{"compound": "NiSi", "space_group": "Pnma, no. 62", "system": "MnP structure with b < a < c, under (001) biaxial tension, equal in-plane strains, zero out-of-plane normal stress", "method": "PBEsol", "remark": "not well converged with the k-mesh, so an early peak may not be real", "in-plane Cauchy stress (σ_1 + σ_2)/2 under 0.8% biaxial strain [GPa]": 2.44, "in-plane Cauchy stress (σ_1 + σ_2)/2 under 2% biaxial strain [GPa]": 5.58, "in-plane Cauchy stress (σ_1 + σ_2)/2 under 4% biaxial strain [GPa]": 9.53, "in-plane Cauchy stress (σ_1 + σ_2)/2 under 6% biaxial strain [GPa]": 11.4, "in-plane Cauchy stress (σ_1 + σ_2)/2 under 8% biaxial strain [GPa]": 13.7, "in-plane Cauchy stress (σ_1 + σ_2)/2 under 9% biaxial strain [GPa]": 14.0}
{"compound": "adsorbed BF + adsorbed H → adsorbed HF + adsorbed B over Mo(111)", "method": "rev-vdW-DF2", "remark": "this method missed its lab check; only an estimate, as no saddle converged", "E_TS − E_IS, with the reactants adsorbed separately as the initial state [eV]": 1.57}
{"compound": "interstitial fluorine in amorphous gallium zinc oxide (Ga:Zn = 1:2)", "system": "fluoride bridging three Zn atoms when the charge is -1, Zn–F bonds 2.04 Å, 2.07 Å and 2.23 Å long, E_F at the conduction band bottom, F chemical potential taken from ½F₂", "method": "HSE06 (relaxed in HSE06)", "remark": "a learned potential made the glass; not checked against measurements; one site in one model", "defect formation energy E^f[X^q] for q = -1 [eV]": -3.58}
{"compound": "reaction [Bi(H₂O)₈]³⁺ + HPO₄²⁻ ⇌ [Bi(H₂PO₄)(OH)(H₂O)₄]⁺ + 3 H₂O in aqueous solution", "system": "ligand, in any protonation state: phosphate", "method": "ωB97M-V/SMD//B3LYP-D4 with 12 explicit outer waters", "remark": "this method missed its lab check; the method's mean absolute error on like measurements is 1.8 log units", "log10 of the stability constant at 25 °C": 5.6, "standard free energy of reaction (ΔG°_r, 25 °C) [kJ/mol]": -31.8}
{"compound": "otherwise hydrogen-covered silicon (110) face", "system": "band of the Si-H stretch of SiH bonded to three Si (3 modes per cell) at the reacting site after the step BH3(g) → BH2* + H* (at two bonded surface atoms (bare Si and bare Si)), cell area 1.3 nm²", "method": "r2SCAN+rVV10", "remark": "the product may have lower forms", "harmonic vibrational frequency of the band's lowest mode [cm^-1]": 2147, "harmonic frequency ω of the band's highest-frequency mode [cm^-1]": 2180, "band position in the harmonic approximation with the electric vector perpendicular to the surface [cm^-1]": 2163, "harmonic wavenumber ν̃ probed by an in-plane electric field [cm^-1]": 2154}
{"compound": "a-SiO₂ with a surface OH coverage of 4.1 per nm²", "system": "reaction [C5H9O2]* + Hf(NMe2)4 → NMe2* + [C5H9O2]Hf(NMe2)3 (Hf(NMe2)4 = tetrakis(dimethylamido)hafnium) at a full inhibitor layer of pivalic acid (bound by tBuCOOH + OH* → C5H9O2* + H2O; 2.8 per nm²), less one molecule per cell,, 1.45 nm² supercell", "method": "rev-vdW-DF2//r2SCAN+rVV10", "remark": "not checked against measurements; one patch of a glass that a learned potential made; the slab has a lower form", "ΔE_rxn (separated reactants → adsorbed products) [eV]": -1.27}
{"compound": "the reaction SiH4* → SiH3* + H* on Si-terminated C54-TiSi2(111) precovered with 4.4 CH3CH(CH3)O per nm²", "system": "1.36 nm² cell", "method": "rev-vdW-DF2", "remark": "this method missed its lab check on clean surfaces' barriers; the surface itself rearranges; an adsorbed state may be short-lived; the layer has a lower arrangement that the search missed; counts from the reactant's rearranged layer; the top may be too high, as its layer is in a higher form than the reactant's; the search may have missed a lower arrangement of the layer", "reverse activation energy relative to the separately adsorbed products [eV]": 0.67}
{"compound": "the aqueous cleavage of the Ge-H bond of GeH(SiH3)(OH)-H (a cluster model of SiGe) by F⁻", "system": "3 further explicit waters, etchant at 1 mol/L, associative path", "method": "ωB97M-V/SMD//B3LYP-D4", "remark": "this method missed its lab check; no saddle was found, so a constrained structure stands in for it", "ΔG of TS1 for Ge-F bond formation at 25 °C with respect to the separate reactants [kJ/mol]": 64.7, "Gibbs energy of the Ge–H cleavage transition state (TS2) at 25 °C measured from the reactants at infinite separation [kJ/mol]": 148.7}
{"compound": "the reaction Ru(EtCp)2* → Ru(cyclo[C(CHCH3)CHCHCHCH])(EtCp)* + H* on Ru(0001) precovered with 5.0 H per nm²", "system": "1.59 nm² cell", "method": "rev-vdW-DF2", "remark": "this method missed its lab check on clean surfaces' barriers; the search may have missed a lower arrangement of the layer", "E_TS − E_IS, with the adsorbed reactant as initial state [eV]": 0.48, "ΔΔE_TS (covered − clean, each vs. gas phase) [eV]": 0.11}
{"compound": "pristine W(110)", "system": "(cyclopentadienyl)tris(dimethylamido)hafnium adsorbed on a full inhibitor layer of acetic acid (bound by AcOH → C2H3O2* + ½ H2; 7.4 per nm²), less one molecule per cell,, 1.48 nm² supercell", "method": "transition-state theory on optB88-vdW//r2SCAN+rVV10", "remark": "not checked against measurements; with estimated vibrations", "lg(k_des/s⁻¹), molecular desorption, T = 150 °C": 12.5}
{"compound": "gas-phase reaction SiH2(AsH3) → SiH2 + AsH3", "method": "PBE0-D3(BJ)", "remark": "a species has a lower, rearranged form", "length of the Si-As bond to the dissociating ligand before dissociation [Å]": 2.419, "total Wiberg-Mayer bond index to the leaving ligand": 0.83, "k_rel (relaxed force constant) of the bond undergoing dissociation [N/m]": 99, "Q_Bader(L), L = leaving ligand, reactant geometry [e]": 0.05, "electronic dissociation energy to unrelaxed fragments [kJ/mol]": 116}
{"compound": "InGaZnO₄ (R3m) with [Nb_Zn] = 7.7×10²⁰ cm⁻³ (6.25% of all Zn sites)", "system": "Ga and Zn ordered into separate layers, periodic impurities in the neutral charge state, lattice vectors from r2SCAN before doping, SOC off", "method": "TASK on r2SCAN geometries", "remark": "not checked against measurements; dopant states pin the Fermi level, so the carrier count is an estimate", "mean energy of the lowest majority-spin Nb d level in the conduction band (above the valence band edge) [eV]": 3.72, "bottom of the lowest majority-spin Nb d level in the conduction band (above the valence band edge) [eV]": 3.71, "top of the lowest majority-spin Nb d level in the conduction band (above the valence band edge) [eV]": 3.72, "electron filling of the lowest-lying majority-spin niobium d level within the conduction band [%]": 89, "share on Nb of the lowest majority-spin Nb d level in the conduction band [%]": 77}
{"compound": "alpha-Si3N4", "space_group": "P31c", "system": "Al on Si's site, on the 6c site with 4 N neighbours at a mean 1.73 Å", "method": "HSE06", "remark": "not checked against measurements", "ZPL energy for electron capture by the 0 charge state [eV]": 5.40, "d_FC (electron capture, initial charge state 0) [eV]": 0.85, "mean energy of the phonons coupled to electron capture by a center of charge 0 [meV]": 88, "S (Huang–Rhys, lower bound) for e⁻ capture at q = 0": 9.6, "classical NMP barrier (e⁻ capture, initial charge state 0) [eV]": 6.14, "peak photon energy emitted if electron capture by the 0 charge state is radiative [eV]": 4.56}
{"compound": "gas-phase dissociative ionization e⁻ + Si(NMe2)2(OEt) → Si(NMe2)(OEt)⁺ + NMe2 + 2 e⁻", "method": "r2SCAN-D4//ωB97X-D3(BJ)", "remark": "not checked against measurements", "thermodynamic threshold energy at 0 K [eV]": 9.58}
{"compound": "ordered Hf₀.₅Zr₀.₅O₂", "space_group": "Pc, no. 7", "system": "complex formed by C incorporated on the O sublattice and an O vacancy, polar orthorhombic phase, Hf and Zr in alternate (001) planes, charge -1, spin 1/2, on the O site with 1 Hf and 2 Zr at a mean 2.11 Å and the O site with 2 Hf and 2 Zr at a mean 2.19 Å, about C1 symmetry, nucleus: O with 2 Zr at 2.06 to 2.13 Å and 1 Hf at 2.14 Å, 2.13 Å from the atom with the most spin", "method": "HSE06", "remark": "this charge is never the stable one", "p-projected spin magnetization within the atom's PAW sphere [electrons]": 0.011}
{"compound": "unsupported 6-cation-layer HfO₂ (100) slab cleaved from the monoclinic P21/c phase", "system": "under +1.5% biaxial strain, clean surfaces", "method": "HSE06 on r2SCAN+rVV10 geometries", "remark": "not checked against measurements; the k-mesh can miss a band edge", "electron affinity E_vac − E_C (bulk E_C, avg. of both faces) [eV]": 3.12}
{"compound": "clean (100)-oriented TiN surface", "system": "Ru atom (bonded to 7 C) of intact adsorbed tricarbonyl(1,3-cyclohexadiene)ruthenium, adsorbed at a surface density of 0.86 × 10¹⁴ per cm²", "method": "r2SCAN+rVV10", "smallest bond length d(Ru–C) [Å]": 1.87, "largest bonded Ru–C distance [Å]": 2.25, "height along the surface normal, measured from the adsorbate-free slab's topmost heavy atom [Å]": 3.3}
{"compound": "non-crystalline In–Ga–Zn oxide with [In]:[Ga]:[Zn] = 1:1:4", "system": "O atom (neighbours Ga at 1.85 Å (which has 3 O), Ga at 1.90 Å (4 O), In at 2.14 Å (5 O); 2.93 Å from the defect) at an O vacancy holding one H (charge -1; as H on metal; the missing O was bonded to 1 Ga and 3 Zn; nearest metals Ga at 1.7 Å, Zn at 2.0 Å, Zn at 2.5 Å, Zn at 2.6 Å and Zn at 3.3 Å)", "method": "r2SCAN ΔSCF", "remark": "not checked against measurements; a learned potential made the glass; it may ionize in a larger cell; metals trap two of the electrons, and in HSE06 such forms are almost never as stable as charge +1; includes a lasting rearrangement of the glass; without the cell's charged background, about 0.2 eV higher per unit of positive charge", "ΔBE(O 1s) relative to the O mean in the defect-free film [eV]": -0.23}
{"compound": "non-crystalline In–Ga–Zn oxide with [In]:[Ga]:[Zn] = 3:1:1", "system": "O atom (bonded to 2 In, 1 Ga and 1 Zn; 3.57 Å from the defect) at an O vacancy holding two H (charge 0; as two H on metals; the missing O was bonded to 3 In; nearest metals In at 2.0 Å, In at 2.2 Å, In at 2.5 Å, Zn at 2.6 Å and In at 3.6 Å)", "method": "r2SCAN", "remark": "such values missed their lab check; a learned potential made the glass", "¹⁷O NMR quadrupolar coupling parameter C_Q [MHz]": 3.07, "EFG asymmetry parameter η": 0.51}
{"compound": "amorphous oxide of In and Ga in the atomic ratio 1:2", "system": "In atom (bonded to 5 O; to 6 O without the defect; 3.66 Å from the defect) at interstitial H (charge +1; as a hydroxyl; nearest metals Ga at 2.5 Å, In at 2.6 Å, In at 2.6 Å, In at 2.9 Å and In at 2.9 Å)", "method": "r2SCAN", "remark": "not checked against measurements; a learned potential made the glass; includes a lasting rearrangement of the glass; without the cell's charged background, about 0.2 eV higher per unit of positive charge; with the core hole its sign may differ", "In 1s XPS binding energy shift (initial-state approximation) referenced to the mean of all In sites in the defect-free film [eV]": 0.29, "In 1s BE shift (initial state only, same atom, defective minus pristine) [eV]": -0.01}
{"compound": "a-InGaZnO₄ at a low density of 5.53 g/cm³", "system": "Ga atom (neighbours O at 1.80, 1.81 and 1.82 Å; nearest metal Zn at 2.96 Å; 1.92 Å from the defect) at an O vacancy (charge +1; the missing O was bonded to 2 In, 1 Ga and 1 Zn; nearest metals Zn at 1.7 Å, Ga at 1.9 Å, In at 2.3 Å, In at 2.7 Å and Zn at 3.8 Å)", "method": "HSE06 on r2SCAN geometries", "remark": "a learned potential made the glass; this form is never the stable one in HSE06", "l = 0 component of the spin population in the atom's PAW augmentation sphere [electrons]": 0.011, "p-projected spin density integrated over the atomic PAW sphere [electrons]": 0.034, "d contribution to the atomic spin moment inside the PAW sphere [electrons]": 0.015}
{"compound": "Cu native-oxide surrogate, Cu₂O(100) with 5.6 bridging OH per square nanometer", "system": "bis(ethylcyclopentadienyl)ruthenium adsorbed on a full inhibitor layer of bis(dimethylamino)dimethylsilane (bound by SiMe2(NMe2)2 + H* → SiC4H12N* + C2H7N; 1.4 per nm²), less one molecule per cell,, 1.43 nm² surface unit cell, gas-phase pressure of 10 Pa", "method": "transition-state theory on optB88-vdW//r2SCAN+rVV10", "remark": "not checked against measurements; with estimated vibrations", "log10 of the fractional coverage of physisorbed or chemisorbed intact molecules in equilibrium with the gas at 250 °C, not counting reactions": -1.4}
{"compound": "non-crystalline In–Ga–Zn oxide with [In]:[Ga]:[Zn] = 3:2:1", "system": "O atom (bonded to 1 In, 2 Ga and 1 Zn at 1.92 to 2.37 Å), melt-quench model no. 1, without defects", "method": "LAK on r2SCAN geometries", "remark": "such values missed their lab check; a learned potential made the glass", "¹⁷O NMR quadrupolar coupling parameter C_Q [MHz]": 2.71}
{"compound": "glassy In₂O₃", "system": "O atom (of those within 4 Å) whose 1s level changes most at interstitial H (charge -1)", "method": "HSE06 ΔSCF on r2SCAN geometries", "remark": "not checked against measurements; a learned potential made the glass; some sites include a lasting rearrangement of the glass; most sites probably have a lower form", "intersite spread in the chemical shift of the O 1s photoelectron binding energy (1σ, 16 sites) [eV]": 0.26}